Crystal & Symmetry & System & Functional & Remark & Result \\
\hline
w-boron nitride & P6$_{3}$mc, no. 186 & -2% biaxial strain in the (11-20) plane & PET-OMat-S (machine-learned potential) & - & strain energy E$_{s}$ 15.45 meV per atom; avg. in-plane stress (+ = tension) -21.60 GPa \\
CoAg & R$\bar{3}$m, no. 166 & no spin & WC & - & energy relative to the ferromagnetically initialized state 330.1 meV per Co atom \\
CuInIr$_{4}$O$_{8}$ & F$\bar{4}$3m, no. 216 & - & DFT-LDA & - & density of states N(E) averaged over approximately E$_{F}$ ± 0.4 eV 0.329 states/eV per atom \\
L10 NiAu & - & spins ferromagnetic & r2SCAN+rVV10 & doubtful & density of states N(E) averaged over approximately E$_{F}$ ± 0.4 eV 0.987 states/eV per atom; spin polarization near E$_{F}$ -64.35 % \\
Al$_{4}$P$_{2}$AsSb & Cm, no. 8 & -1.5% uniaxial strain along [010] & PET-OMAD-S (machine-learned potential) & - & atomic volume 22.8 Å³/atom \\
LuInGa$_{2}$O$_{6}$ & P$\bar{3}$m1, no. 164 & - & DFT (PBEsol) & doubtful & unit-cell edge length c 11.82 Å; ⟨d$_{NN}$⟩ (Lu site, 6-fold coordination) 2.193 Å \\
EuFe$_{6}$Ge$_{4}$Si$_{2}$ & Cmcm, no. 63 & - & PBE+U & - & E$_{form}$ -0.21 eV per atom \\
RhCuAl4 & P4/mmm & - & DFT (PBE) & doubtful: it includes the strain energy of another functional's geometry & E$_{form}$ -0.34 eV per atom \\
SnSeTe & P3m1, no. 156 & - & optB88-vdW & - & density of states N(E) averaged over approximately E$_{F}$ ± 0.2 eV 0.597 states/eV per atom; Fermi velocity averaged over the Fermi surface 6.537 10⁵ m/s \\
NbCo & P$\bar{6}$m2, no. 187 & - & DFT (PBEsol) & - & E$_{form}$ 0.18 eV per atom \\
zinc telluride & - & +2.4% biaxial strain in the (001) plane, other dimensions held & BLYP+D3 & - & lowest Γ-point phonon frequency excluding acoustic modes (imaginary reported as negative) 162.2 cm⁻¹ \\
S4VW & - & 2D sheet, biaxial in-plane strain ε = +0.8% & r2SCAN meta-GGA & - & lowest Γ-point phonon frequency excluding acoustic modes (imaginary reported as negative) 151.5 cm⁻¹ \\